First-principles data

the triclinic HfZrO4(001) [baddeleyite (001)]/cubic C(100) interface was studied in r²SCAN+rVV10, where its work of separation equals 2.71 J/m², its shortest distance across equals 1.43 Å and its interface dipole equals -1.52 eV.
Within r²SCAN+rVV10, the cubic GaSb(110)/cubic RbI(100) interface, coincidence cell 2 is found to have a work of separation of 0.173 J/m², a shortest distance across of 2.88 Å and an interface dipole of 0.725 eV.
Fm-3m SrCl2(111) on P63/mmc Al5C3N(0001) was studied in r²SCAN+rVV10, where its work of separation equals 0.274 J/m², its shortest distance across equals 2.71 Å and its interface dipole equals -0.221 eV.
Within r²SCAN+rVV10, Fm-3m PbS(110) on Cmcm AgCuS(010) is found to have a work of separation of 0.395 J/m², a shortest distance across of 3.08 Å and an interface dipole of -0.219 eV.
a two-layer TiCl2 slab was studied in r²SCAN+rVV10, where its work of separation equals 0.201 J/m², its shear stiffness equals 12.2 GPa/nm and its gap between the layers' outermost nuclei equals 3.02 Å.
Within r²SCAN+rVV10, the cubic NaCl(100)/orthorhombic BaNb2O6(021) interface is found to have a work of separation of 0.366 J/m², a shortest distance across of 2.31 Å and an interface dipole of 0.412 eV.
the rutile IrO2(100)/cubic GaN(110) interface was studied in r²SCAN+rVV10 (remark: this method failed a lab check: work of separation), where its work of separation equals 4.62 J/m².
Within r²SCAN+rVV10, the hexagonal ZnO(11-20)/columbite CaNb2O6(100) interface is found to have a work of separation of 1.38 J/m², a shortest distance across of 2.02 Å and an interface dipole of 3.69 eV.
Pnma SrSnO3(010) on F-43m BeTe(100), fit 2 was studied in r²SCAN+rVV10, where its work of separation equals 2.25 J/m², its shortest distance across equals 1.55 Å and its interface dipole equals -1.98 eV.
Within r²SCAN+rVV10, F-43m CdS(110) on I-4 Cu2ZnGeTe4(100), fit 2 is found to have a work of separation of 0.438 J/m², a shortest distance across of 2.20 Å and an interface dipole of 0.475 eV.
Within r²SCAN+rVV10, the cubic Fe(100)/cubic KMgF3(100) interface (remark: this method failed a lab check: work of separation) is found to have a work of separation of 0.872 J/m².
the fluorite CaF2(111)/rhombohedral NaBiO3(0001) interface was studied in r²SCAN+rVV10, where its work of separation equals 0.284 J/m², its shortest distance across equals 2.22 Å and its interface dipole equals 0.759 eV.
Within r²SCAN+rVV10, the cubic CaS(100)/cubic IrP3(100) interface is found to have a work of separation of 0.620 J/m², a shortest distance across of 2.23 Å and an interface dipole of -2.03 eV.
the trigonal MgBr2(0001)/rhombohedral ZrCl2(0001) interface, coincidence cell 2 was studied in r²SCAN+rVV10, where its work of separation equals 0.196 J/m², its shortest distance across equals 3.48 Å and its interface dipole equals 0.0437 eV.
Within r²SCAN+rVV10, Fm-3m CaF2(111) on P63/mmc InSe(0001), fit 2 is found to have a work of separation of 0.213 J/m², a shortest distance across of 3.00 Å and an interface dipole of -0.0460 eV.
the rock-salt LiF(100)/orthorhombic BaZnF4(010) interface was studied in r²SCAN+rVV10, where its work of separation equals 0.536 J/m², its shortest distance across equals 1.93 Å and its interface dipole equals -0.0460 eV.